Simulation summary

crystal, space group, case, method, remark, result
tetragonal MgGa₂, I4/mmm, "(110) slab, thickness t = 6.4 Å", DFT-HSE06, -, work function 3.92 eV
tetragonal LaNi₉In₂, P4/mbm, "(100) slab, thickness t = 4.1 Å", r²SCAN+rVV10, -, net moment 0.37 μB per atom
AgIn12Bi6, R-3, -, SevenNet-0 (machine-learned potential), doubtful: it relaxed to a cell whose proportions differ from the given one's by over 8%, elastic constant C44 2.63 GPa; Poisson's ratio (Hill average) 0.467; longitudinal speed of sound in a polycrystal 2.110 km/s; transverse speed of sound in a polycrystal 0.528 km/s; elastic Debye temperature 57.98 K
trigonal Pd₂AuSnSb, P3m1, "neutral point defect Au_{Sb}, 30-atom host supercell", r²SCAN+SOC, -, density of states within about 0.4 eV of the Fermi level 0.340 states/eV per atom